Simulation summary

Compound	Space group	System	Method	Magnetic moment [μB per atom]
KCrS2 (potassium chromium disulfide)	#164	(10-10) facet, 12.4 Å slab	DFT-HSE06	0.75
CrWB2	#109	(100) facet, 4.5 Å slab	DFT-PBEsol	0.13
CeC2 (cerium dicarbide)	-	thin film exposing the (110) face, ~10 Å thick, outermost Ce replaced by Sr	DFT-PBEsol	0.06
CoFe5Ti7	#8	-	DFT-PBEsol	0.33